Computed values

an O vacancy holding one H in amorphous InGaZnO4 (cooled at 270 K/ps), mean over sites, Fermi level at the conduction band minimum, against ½O2 and ½H2
functional: DD-PBE0
remark: a learned potential made the glass; not checked against measurements; some of its traps are shallow in r2SCAN, and may ionise in a larger cell
E_form, charge state -1: 3.95 eV